Calculated properties

Compound & System & Theory & Remark & ¹⁷O QCC (C_Q) [MHz] \\
\hline
amorphous InGaZnO4 with a low mass density of 5.24 g cm⁻³ & O atom (bonded to 1 In and 3 Zn at 1.91 to 2.25 Å), defect-free, melt-quenched sample 2 & HSE06 on r2SCAN geometries & such values missed their lab check; a learned potential made the glass & 2.07 \\